Task: estimate the mBJ result for InAlSb2 (P-4m2) (+1% [100] uniaxial strain, lateral dimensions fixed) (remark: doubtful).
Answer: electron effective mass m* 0.08 m_0

Task: estimate the DFT-LDA result for PtCu (P4mm) (-1.5% uniaxial strain parallel to [100]).
Answer: density of electronic states g(E) within roughly 0.2 eV on either side of the Fermi level 0.751 states/eV per atom, strain-induced change in total energy 1.738 meV atom⁻¹ and uniaxial stress (tension positive) -3.121 GPa

Q: What does PET-OMAD-S+D3(BJ) (machine-learned potential) give for NaLaTi2O6 (P4/mmm) (-0.8% uniaxial strain parallel to [110])?
A: The V/N is 11 Å3/atom.

Q: What does GGA-PBEsol give for Cu2Ag3Sn (Amm2) (at 1.5 GPa)?
A: The density of electronic states g(E) within roughly 0.2 eV on either side of the Fermi level is 0.277 states/eV per atom.

Q: What does rigid-ion Morse (force field) give for GeSi3O8 (C2) (-0.8% uniaxial strain parallel to [010])?
A: The strain-induced change in total energy is 0.118 meV atom⁻¹ and the uniaxial stress (tension positive) is -0.316 GPa.

Q: What does r²SCAN give for NaInTe2 (I4/mcm) (at p = 1 GPa)?
A: The theoretical E_g is 1.0 eV.

Q: What does MACE-MPA-0 (machine-learned potential) give for GaP (R-3m) (ε_biax = +3.6% in the (0001) plane, all other strains zero)?
A: The strain-induced change in total energy is 27.95 meV atom⁻¹ and the average in-plane stress (tensile positive) is 5.250 GPa.

Task: estimate the optB88-vdW result for BaMnF4 (Cmc21).
Answer: largest local spin magnetic moment μ_spin 4.608 Bohr magnetons
Experiment gives BaMnF4 (Cmc21) an ordered moment of 4.8 μB (for Mn, neutron diffraction).

Q: What does LDA (VWN) give for PdPbBi (I4mm) (+1.5% biaxial strain in the (001) plane, other dimensions held)?
A: The theoretical E_g is 0.0 eV.

Q: What does GW (G0W0 from PBE) give for cubic CdF2?
A: The theoretical E_g is 5.8 eV.
As measured, it has a band gap of 8.0 eV (approximate value).

Q: What does PET-MAD-S 1.6 (machine-learned potential) give for GaAlO3 (P2_1) (+1.5% uniaxial strain parallel to [100])?
A: The V/N is 14 Å3/atom.

Q: What does r²SCAN+rVV10 give for BiNbO4 (Cmmm)?
A: The theoretical E_g is 1.7 eV.
Experiment gives BiNbO4 (phase not stated) a band gap of 2.6 eV.